First-principles data

CH$_{2}$NC_ads on nickel (111) by rev-vdW-DF2 -> shortest bond from adsorbate C to surface Ni 1.87 Å, longest C-N bond length within the adsorbate 1.31 Å, longest C-H bond length within the adsorbate 1.10 Å
adsorbed CH$_{2}$C(CH$_{2}$)N on the Ni-terminated (100) surface of δ-Ni$_{2}$Si (axis convention b < a < c) by rev-vdW-DF2 -> shortest bond from adsorbate C to surface Ni 2.02 Å, shortest bond from adsorbate N to surface Si 1.88 Å, shortest bond from adsorbate N to surface Ni 1.88 Å, longest C-H bond length within the adsorbate 1.10 Å, longest C-C bond length within the adsorbate 1.46 Å, C-N bond length within the adsorbate 1.40 Å